crystal, case, functional, computed gap between the highest occupied and lowest unoccupied levels [eV], net spin magnetic moment per cell [Bohr magnetons], highest spin moment of any atom [Bohr magnetons]
rutile-type SiO2, "neutral F interstitial defect, 24 atoms per supercell", HSEsol, 3.431, 1, 0.600